First-principles data

Task: estimate the optB88-vdW//rev-vdW-DF2 result for SiH3Cl* → SiH2Cl* + H* on W-precovered, Si-terminated tetragonal WSi2(112) (18.5 W/nm²) (A = 1.24 nm²) (remark: the same calculation in rev-vdW-DF2 missed its lab check on clean surfaces' barriers; an adsorbed state may be short-lived; the surface itself rearranges; the layer rearranges into a higher form than its reference, and a lower one may exist; the layer is metastable; only an estimate, as no saddle converged; a reactant or product has no intact minimum).
Answer: activation energy of the reverse reaction from the separately adsorbed products 1.36 eV

Q: What does r2SCAN+rVV10//rev-vdW-DF2 give for the reaction NH3* + F* → NH2* + HF* on Mo(321) precovered with 10.8 F per nm² (1.11 nm² cell) (remark: the same calculation in rev-vdW-DF2 missed its lab check on clean surfaces' barriers)?
A: The activation energy of the reverse reaction from the separately adsorbed products is 0.36 eV.

Task: estimate the optB88-vdW//rev-vdW-DF2 result for HCOOH(ads) → COOH(ads) + H(ads) on acetylacetonate-covered Ir(211) (1.6 ligands/nm²) (1.82 nm² cell, acac: acetylacetonate) (remark: the same calculation in rev-vdW-DF2 missed its lab check on clean surfaces' barriers; the layer has a lower arrangement that the search missed; counts from the reactant's rearranged layer; the top may be too high, as its layer is in a higher form than the reactant's; the search may have missed a lower arrangement of the layer).
Answer: activation energy of the reverse reaction from the separately adsorbed products 1.43 eV